HSE06 on r²SCAN geometries gives an O atom (bonded to 2 Ga and 1 Zn; 2.78 Å from the defect) at interstitial H (charge +1; as a hydroxyl; nearest metals Zn at 2.3 Å, Ga at 2.4 Å, Zn at 2.5 Å, Ga at 2.6 Å and Zn at 3.1 Å) in a-InGaZnO (In:Ga:Zn = 1:1:4) (remark: such values missed their lab check; a learned potential made the glass; includes a lasting rearrangement of the glass) a nuclear quadrupole coupling constant C_Q of ¹⁷O of 6.03 MHz.
LAK on r²SCAN geometries predicts that an O atom (bonded to 3 In and 1 Zn; 2.82 Å from the defect) at interstitial H (charge -1; as a hydroxyl; nearest metals Zn at 2.6 Å, In at 2.7 Å, Ga at 2.8 Å, In at 2.9 Å and In at 2.9 Å) in a-InGaZnO (In:Ga:Zn = 5:1:6) (remark: such values missed their lab check; a learned potential made the glass; it may ionize in a larger cell; metals trap two of the electrons, and in HSE06 such forms are almost never as stable as charge +1) has a nuclear quadrupole coupling constant C_Q of ¹⁷O of 1.30 MHz.